First-principles data

Q: What does optB88-vdW give for Bi4Te3SSe2 (space group Pm, no. 6)?
A: The energy of mixing from Bi2Te2Se and Bi2S2Se in the P2/m structure is 22.45 meV/atom.